* Hf2GaN(10-10) [P63/mmc, No. 194], 8.3 Å thick film: r2SCAN meta-GGA work function φ 4.02 eV